First-principles data

Sc5HfAu6 (space group Immm) / r²SCAN / nearest neighbours (Hf–Au): 2.85 Å / nearest neighbours (Sc–Au): 2.88 Å